First-principles data

HSE06 run on SnThRb2S4 (P2/m), neutral Rb vacancy (V_Rb) (site 1 of 2), 32-atom supercell, referenced to the pure elements (remark: doubtful: it includes the strain energy of another functional's geometry) finished: formation energy = 2.6 eV
PET-MAD-S 1.6 (machine-learned potential) run on AgCu2Ti3S8 (R-3m) finished: average volume per atom = 18 Å³ per atom
r²SCAN run on Ni2Ir (I4/mmm) finished: density of states N(E) averaged over approximately E_F ± 0.4 eV = 1.539 states/eV per atom
PET-OMAD-S (machine-learned potential) run on BiAg4In2Sb (Amm2) finished: ΔH_f = 0.0 eV per atom
PBEsol+DMFT run on Ti6In2N (Fm-3m), (111) surface, 4.8 Å film finished: maximum PM-phase persistent d-shell moment = 0.396 μB, largest instantaneous d-shell magnetic moment = 1.672 μB, effective mass enhancement = 1.393
r²SCAN run on VKSe2(11-20) slab (P6_3/mmc), 8.7-Å-thick slab finished: ⟨d_NN⟩ = 2.604 Å, film thickness (nucleus to nucleus) = 8.748 Å, minimum nearest-neighbour distance = 2.312 Å
LAK run on BiLaO2Se (P2_1/m) finished: computed energy band gap = 2.8 eV
GAM run on NiPt2Fe3(100) slab (C2/m), 6.4-Å-thick slab finished: WF = 4.7 eV
PBEsol+DMFT run on L21 GaCo2Ta, Zr on the Ta site (Zr_Ta), 1-in-8 replacement finished: maximum PM-phase persistent d-shell moment = 0.497 μB, largest instantaneous d-shell magnetic moment = 1.458 μB
N12 run on InGa7P6As2 (Cm) finished: ΔH_f = -0.4 eV per atom
r²SCAN run on LaMg5Ba4 (P4/mmm) finished: lattice parameter a = 4.279 Å, c-axis lattice parameter = 21.65 Å
HSE06 run on In2SrI4(110) slab (C2/m), 13.3-Å-thick slab finished: computed energy band gap = 3.3 eV
BEEF-vdW run on Ge3Te4 (R-3m) (remark: doubtful) finished: density of states N(E) averaged over approximately E_F ± 0.2 eV = 0.636 states/eV per atom
PBEsol run on CaBSi (P-6m2), (11-20) surface, 8.8 Å film finished: γ_surf = 1.6 J m-2
r²SCAN run on Hf2Zr3C2N3 (R3m), B substituting for C (next to 3 Hf and 3 Zr), 1 in 8 finished: lattice parameter a = 3.270 Å, c-axis lattice parameter = 40.05 Å, average of the 6 shortest interatomic distances from the doping site = 2.330 Å, change in cell volume per atom = 0.587 %
PBEsol run on FeMn3B4 (Pc) finished: total magnetic moment per atom = 0.8 μ_B/atom